{"compound": "trigonal BaSrSeSO8", "space_group": "No. 156", "system": "+1% (10-10) biaxial strain, out-of-plane dimension fixed", "method": "PET-OMAD-S (machine-learned potential)", "E_strain [meV/atom]": 0.445, "⟨σ_∥⟩ (tension positive) [GPa]": 0.897}
{"compound": "monoclinic LiC2O2", "space_group": "No. 12", "method": "HISS", "calculated direct band gap [eV]": 4.805}
{"compound": "tetragonal Hf3Te2", "space_group": "No. 139", "system": "+3% strain applied along the [100] axis", "method": "r²SCAN+D3(BJ)", "remark": "without LO-TO splitting", "highest Γ-point phonon frequency [1/cm]": 177}
{"compound": "monoclinic Cu2HgGeS2Te2", "space_group": "No. 5", "system": "-2% (010) biaxial strain", "method": "GGA-PBEsol", "cell volume per atom [Å^3/atom]": 23.1}
{"compound": "monoclinic lead(II) metavanadate", "space_group": "No. 12", "method": "HSE", "remark": "without LO-TO splitting", "highest Γ-point phonon frequency [1/cm]": 1027}
{"compound": "rhombohedral KF2", "space_group": "No. 166", "method": "MACE-MPA-0+D3(BJ) (machine-learned potential)", "cell volume per atom [Å^3/atom]": 22.3}
{"compound": "tetragonal ordered BaI0.5Br1.5", "space_group": "No. 115", "method": "rVV10", "cell volume per atom [Å^3/atom]": 40.6}
{"compound": "In4GaAlP6", "space_group": "P3m1", "method": "GFN1-xTB (tight binding)", "G_VRH [GPa]": 28.48, "E_VRH [GPa]": 75.16, "C11 [GPa]": 108.3, "C12 [GPa]": 50.31, "C13 [GPa]": 42.82, "C33 [GPa]": 138.4}
{"compound": "VW", "space_group": "Fd-3m", "method": "MS-PBEl", "calculated VBM–CBM gap [eV]": 0.00}
{"compound": "triclinic ordered CaAs0.25P2.75", "space_group": "No. 1", "system": "+2% (100) biaxial strain", "method": "MACE-MPA-0 (machine-learned potential)", "cell volume per atom [Å^3/atom]": 23.2}
{"compound": "TiGaSi", "space_group": "Cmcm", "system": "+1.2% biaxial strain in the (001) plane", "method": "LDA", "density of states within about 0.2 eV of the Fermi energy [states/eV per atom]": 0.502, "E_strain [meV/atom]": 2.995, "⟨σ_∥⟩ (tension positive) [GPa]": 2.714}
{"compound": "monoclinic CdZn2S3", "space_group": "No. 9", "method": "PET-MAD-S 1.6 (machine-learned potential)", "cell volume per atom [Å^3/atom]": 21.3}